DFT results

According to DFT-PBEsol, HgBe2Zn2STe4 in P1 has a conduction-band effective mass of 0.14 m₀.

At the DFT-HSE06 level, Cd3S2Te in No. 8 shows a conduction-band effective mass of 0.14 m₀.

According to rVV10, CSe2 in No. 62 has a conduction-band effective mass of 1.12 m₀.

According to DFT-r2SCAN, BaCF in C2/m (+4.5% shear strain between [100] and [010]) has a conduction-band effective mass of 0.88 m₀.